Task: estimate the vdW-DF2 result for Ir2PtNi (No. 25) (remark: doubtful: it includes the strain energy of another functional's geometry).
Answer: total energy with respect to the I-4m2 structure -6.60 meV per atom

Q: What does rev-vdW-DF2 give for GeSb2S4 (No. 160)?
A: The total energy with respect to the I-4m2 structure is -53.52 meV per atom.